Task: estimate the r²SCAN result for LaAu2InGa in P4/nmm, No. 129.
Answer: resistivity × MFP, worst axis 24.4 ×10⁻¹⁶ Ω m²

Task: estimate the r²SCAN result for NiPt in P4/nmm, No. 129.
Answer: resistivity × MFP, worst axis 8.47 ×10⁻¹⁶ Ω m² and spin polarization P of the electric current 25 %